A neutral Si vacancy (next to 1 Mo, 5 Si and 4 Ti) in TiWMo2Si8 (P4/mmm) (48-atom cell, from the pure elements) was studied in r2SCAN meta-GGA, where its formation energy equals 2.39 eV.

Within r2SCAN meta-GGA, a neutral F(i) center in Y2SiMoO8 (C2) (pure-element reservoirs, 24-atom supercell) is found to have a formation energy of 0.80 eV.